DFT results

According to r²SCAN, interstitial O near the monoclinic HfO2(001)/amorphous SiO2 interface (0.1 Å beyond interface 1 into m-HfO2, bonded neighbors 1 O at defect charge +2 and 2 Si at defect charge -2) (remark: one site in one model; includes a wider rearrangement of the stack; the defect moves or rebonds away from this site; not converged with the cell's size; its depth differs with its charge; the same calculation in HSE06 missed its lab check) has an ε(+2/-1) − E_VBM (monoclinic HfO2) of 1.13 eV.